Calculated properties

a-InGaZnO4, O atom (bonded to 2 In, 1 Ga and 1 Zn; 3.06 Å from the defect) at an O vacancy (charge 0; the missing O was bonded to 1 In, 1 Ga and 2 Zn; nearest metals Ga at 1.5 Å, Zn at 1.7 Å, In at 2.3 Å, Zn at 2.6 Å and Zn at 3.3 Å) by r²SCAN (remark: not checked against measurements; a learned potential made the glass; with the core hole its sign may differ) => initial-state O 1s binding-energy shift (relative to its element's mean in the defect-free film) -0.21 eV, initial-state O 1s binding-energy shift (relative to the same atom without the defect) 0.12 eV